[HSE06] RbAgZrCl₆ (rubidium silver zirconium chloride) [P-31c]: computed band gap = 3.84 eV
[r²SCAN] Ta-Nb-Pt compound TaNb₁₂Pt₃ [Pmmm]: field gradient Vzz (Ta) = -3.48 ×10²¹ V/m², field gradient's asymmetry (Ta) = 0.92, quadrupole coupling size (Ta) = 266 MHz, highest NQR line (Ta) = 51.9 MHz
[r²SCAN] AgBSe₂ [Cc]: elastic constant (C11) = 31.6 GPa, elastic constant (C12) = 14.9 GPa, elastic constant (C13) = 32.4 GPa, elastic constant (C22) = 55.5 GPa, elastic constant (C23) = 36.7 GPa, elastic constant (C33) = 88.3 GPa
[r²SCAN] Fe-Co compound Fe₃Co [P4/mmm]: states at the Fermi level per eV per atom of its element (Fe 3d) = 0.26, states at the Fermi level per eV per atom of its element (Co 3d) = 0.18
[r2SCAN+rVV10] GaAlSe₃ (gallium aluminum selenide) [Cmc2₁]: elastic constant (C44) = 5.2 GPa, elastic constant (C55) = 36.7 GPa, elastic constant (C66) = 15.6 GPa
[r²SCAN] Ca-Rh-Ir-Ga compound Ca₂RhIr₃Ga₄ [P-4m2]: colour CIELAB (L*) = 82, colour CIELAB (a*) = -1, colour CIELAB (b*) = 2, colour CIELAB (C*) = 2
[r²SCAN] YMgGa [P-62m] (remark: metallic, and in good metals electrons carry most of the heat): bulk over shear modulus = 1.20, longitudinal sound speed = 5.49 km/s, transverse sound speed = 3.44 km/s, mean sound speed = 3.79 km/s, Debye temperature = 400 K, minimum lattice thermal conductivity = 0.86 W/(m K)
[r2SCAN+rVV10] La₂PdAgSb₄ (lanthanum palladium silver antimonide) [P-4m2]: interband ε2 (3 eV) = 11, interband ε2 (5 eV) = 7.4